First-principles data

Within r2SCAN, Ta3SiN (130) (Cmcm, #63) (Si termination above Ta) is found to have a surface energy of 1.57 J/m².
Within r2SCAN+rVV10, the (01-13) surface of PtP2O6F2 (P-3) (ending in F over half a plane of O, P, O, O, F, Pt and O) is found to have a surface energy of 0.36 J/m².
Within r2SCAN, TaW (011) (Imma, #74) (Ta termination above W) is found to have a surface energy of 3.42 J/m².
Within r2SCAN, La2MgZnS5 (100) (Cmc2_1, #36) (La2MgZnS5 termination above La2MgZnS5) is found to have a surface energy of 1.07 J/m².
Within r2SCAN, AgVF6 (102) (P4_2/mcm, #132) (F termination above F and F) is found to have a surface energy of 0.13 J/m².
Within r2SCAN, Nb2RhAl3 (10-10) (P6_3/mmc, #194) (Nb2Al termination above 2 Al) is found to have a surface energy of 1.98 J/m².
Within r2SCAN, NiAs-type titanium monoarsenide (10-10) (P6_3/mmc, #194) (As termination above 2 Ti) is found to have a surface energy of 1.29 J/m².
Within r2SCAN, zirconium diantimonide (110) (Pnnm, #58) (half a plane of Sb termination above Sb) is found to have a surface energy of 0.89 J/m².
Sc5NiZn4 (105) (P4/mmm, #123) (Sc5NiZn4 termination above Sc5NiZn4) was studied in r2SCAN, where its surface energy equals 1.42 J/m².
Within r2SCAN, ScPtSi (101) (Pnma, #62) (Sc2PtSi termination above Pt) is found to have a surface energy of 1.52 J/m².
Within r2SCAN, the (10-12) surface of BiTiSbO6 (P-31c) (ending in 2 O over 2 O and TiSb) is found to have a surface energy of 0.79 J/m².
The (100) surface of BaNb8O14 (Pbam) (ending in 3 O over O) was studied in r2SCAN, where its surface energy equals 1.39 J/m².
The (01-12) surface of Fe3AlGe (R-3m) (ending in FeAl over 2 Fe) was studied in r2SCAN, where its surface energy equals 1.69 J/m².
The (010) surface of Tl2Au2P2Se6 (C2/m) (ending in 2 Se (out of AuSe2) over Au (out of AuSe2) and Tl2P2Se2) was studied in r2SCAN+rVV10, where its surface energy equals 0.27 J/m².
Within r2SCAN, CuMg(SeO4)2 (10-2) (P2_1/c, #14) (O termination above half a plane of Cu and O) is found to have a surface energy of 0.47 J/m².
The (010) surface of C12H24MgO2 (P-1) (ending in H (out of H2C) over H (out of 4 H), H, half a plane of C, half a plane of C, 3 H (out of 4 H), H, HC (out of H2C) and H2C) was studied in r2SCAN+rVV10, where its surface energy equals 0.13 J/m².